DFT results

* AuGeSe in Pbcn, #60: r2SCAN+D4 magnetic moment per atom 0.00 μB/atom
* RbGaSe2 in C2/c, #15: r2SCAN+rVV10 magnetic moment per atom 0.00 μB/atom
* Sr3Ga2O6 in I4/mmm: HSEsol magnetic moment per atom 0.00 μB/atom
* MoCd8Zn7Si16P32 in I-4: r2SCAN magnetic moment per atom 0.06 μB/atom